compound & space group & functional & compression modulus [GPa] \\
\hline
Pt13In9 & C2/m & DFT (r2SCAN) & 168 \\
Fe7Ni5 & Cmmm & DFT (r2SCAN) & 187 \\